Calculations on a (110) film of RuPtNi2Al2 (roughly 8 Å in thickness, outermost Al sites occupied by Cu) with HSE06 yield a calculated VBM–CBM gap of 0.00 eV.
Calculations on Ba6S5 (C2/m, no. 12) with PBEsol yield a calculated VBM–CBM gap of 0.00 eV.